With r²SCAN+rVV10, we obtain for hexagonal gallium(II) sulfide a ρ of 3.91 g/cm^3, an energy above the lowest-energy combination of other phases of -92 meV atom⁻¹ and a cohesive energy of 3.83 eV per atom. When it is measured, the density is 3910 kg/m³, or 3.91 g/cm³.
With DFT (r2SCAN), we obtain for BrF5Y2 [P-3, #147] a ρ of 4.95 g/cm^3, an energy above the lowest-energy combination of other phases of 19 meV atom⁻¹ and a cohesive energy of 5.82 eV per atom.
With r²SCAN+rVV10, we obtain for GaGeHSr [P3m1, #156] a ρ of 5.08 g/cm^3 and a cohesive energy of 3.45 eV per atom.
With r²SCAN+rVV10, we obtain for BrClFe [P222_1, #17] a ρ of 3.57 g/cm^3, an energy above the lowest-energy combination of other phases of 72 meV atom⁻¹ and a cohesive energy of 3.43 eV per atom.
Calculations on CsPdTe [C2/m, #12] with r²SCAN+rVV10 yield a ρ of 5.80 g/cm^3 and a cohesive energy of 3.26 eV per atom.
Calculations on full-Heusler Co2SiV with DFT (r2SCAN) yield a ρ of 7.33 g/cm^3, an energy above the lowest-energy combination of other phases of -59 meV atom⁻¹, a cohesive energy of 5.16 eV per atom and a total DOS at the Fermi energy of 0.67 per eV per atom.
With r²SCAN+rVV10, we obtain for AuBaSb [P6_3/mmc, #194] a ρ of 8.23 g/cm^3, an energy above the lowest-energy combination of other phases of -127 meV atom⁻¹, a cohesive energy of 4.01 eV per atom and a total DOS at the Fermi energy of 0.03 per eV per atom.
With r²SCAN+rVV10, we obtain for C2IPSc4 [R3m, #160] a ρ of 4.28 g/cm^3, an energy above the lowest-energy combination of other phases of 137 meV atom⁻¹ and a cohesive energy of 5.61 eV per atom.
With DFT-PBEsol, we obtain for B2Ir3Pa [P6/mmm, #191] a ρ of 17.28 g/cm^3 and a total DOS at the Fermi energy of 0.54 per eV per atom.
With DFT-PBE, we obtain for Cu2GaSr [R-3m, #166] a ρ of 5.53 g/cm^3, an energy above the lowest-energy combination of other phases of -22 meV atom⁻¹, a cohesive energy of 3.08 eV per atom and a total DOS at the Fermi energy of 0.50 per eV per atom.
Calculations on As3BaTh2 [P-3m1, #164] with DFT (r2SCAN) yield a ρ of 7.57 g/cm^3, an energy above the lowest-energy combination of other phases of 4 meV atom⁻¹, a cohesive energy of 5.35 eV per atom and a total DOS at the Fermi energy of 0.33 per eV per atom.
Calculations on Mg2Ni2Ti [I4/mmm, #139] with DFT (r2SCAN) yield a ρ of 4.58 g/cm^3, an energy above the lowest-energy combination of other phases of 22 meV atom⁻¹, a cohesive energy of 3.75 eV per atom and a total DOS at the Fermi energy of 0.58 per eV per atom.
With r²SCAN+U+rVV10, we obtain for Cl2FeGaO2 [P2_1, #4] a ρ of 3.18 g/cm^3 and an energy above the lowest-energy combination of other phases of 76 meV atom⁻¹.
Calculations on aluminum oxybromide (AlOBr) [Pmmn, #59] with r²SCAN+rVV10 yield a ρ of 4.15 g/cm^3, an energy above the lowest-energy combination of other phases of 50 meV atom⁻¹ and a cohesive energy of 5.07 eV per atom.
With r²SCAN+rVV10, we obtain for Cs2ZnO2 [I4/mmm] a ρ of 4.64 g/cm^3, an energy above the lowest-energy combination of other phases of 49 meV atom⁻¹ and a cohesive energy of 3.23 eV per atom.
Calculations on AcBi2IO4 [P4/mmm, #123] with r²SCAN+D4 yield a ρ of 8.66 g/cm^3.